Simulation summary

distorted cubic TaN(100) without adsorbates, surface Ta atom (bonded to 5 N, and to S of the adsorbate; 0.5 Å below the adsorbate-free surface's top heavy atom) beside reacted SOCl2 (split into OS (on Ta) and 2 × Cl (on Ta)), coverage 0.65 per nm² by PBEsol ΔSCF on r2SCAN+rVV10 geometries (remark: its lab check passed, but had no case like this; the thin slab distorts; the surface is metastable, as it has a lower form; the slab is probably too thin, so it may be 0.4 eV off; other products may be lower) => Ta 4f7/2 binding energy shift relative to the substrate peak -0.36 eV